Simulation summary

## beta-quartz O2Si(11-20) surface, terminated by a half layer of Si, with 2 O beneath, from the bulk band edges
r²SCAN results
electron affinity: 1.98 eV
measured: O2Si (phase not stated): electron affinity 0.9 eV

## sapphire (Al2O3), (10-11) surface, O-terminated, with Al, O and Al beneath, from the bulk band edges
r²SCAN results
electron affinity: 1.48 eV
measured: Al2O3 (amorphous): electron affinity 3 eV

## Ca2MgMoO6 (space group P21/c), (001) surface, ending in Ca2O2 over 2 O, from the bulk band edges
r²SCAN results
electron affinity: 2.41 eV

## SrCrO4 (space group P21/c), (010) surface, ending in half a plane of O over O, SrCrO, O, O, SrCrO, O, 2 O and O, from the bulk band edges
r²SCAN results
electron affinity: 4.45 eV